Simulation summary

wurtzite gallium nitride (P63mc, #186), pair made of substitutional arsenic on the nitrogen site and substitutional iron on the gallium site, charge 0, spin 5/2, about C3v symmetry, nucleus: Ga with 4 N at 1.96 to 1.97 Å, 5.62 Å from the atom with the most spin; PBEsol on HSE06 geometries (remark: the isotropic part lacks core polarization); isotropic hf interaction constant a of ⁶⁹Ga -3.22 MHz; dipolar hyperfine coupling T(⁶⁹Ga) (A∥ = A_iso + 2T) 0.19 MHz